Calculated properties

| Compound | Symmetry | Theory | Remark | E_f [eV per atom] |
|---|---|---|---|---|
| V4Ni2P3 | Amm2 | HSE06 hybrid DFT | doubtful: it includes the strain energy of another functional's geometry | -0.89 |
| K2In2I5Br | P1 | SCAN+rVV10 | doubtful: it includes the strain energy of another functional's geometry | -1.22 |
| Sn3SiAs4S4 | P1 | vdW-DF2 | doubtful: it relaxed to a cell whose proportions differ from the given one's by over 8% | -0.22 |
| InAl3Ga2Se5S | Cm | r2SCAN-L | doubtful: it includes the strain energy of another functional's geometry | -0.77 |
| RuCo2Cu intermetallic | R3m | MS0 | doubtful: it includes the strain energy of another functional's geometry | 0.07 |
| Hg2Zn2S2TeSe | Cm | DFT-LDA | doubtful: it includes the strain energy of another functional's geometry | -0.39 |
| Nb2TiVS6O2 | C2/m | AM05 | doubtful: it includes the strain energy of another functional's geometry | -1.31 |
| Gd2Pd4Si3Ge | Amm2 | SevenNet-0 (machine-learned potential) | - | -0.93 |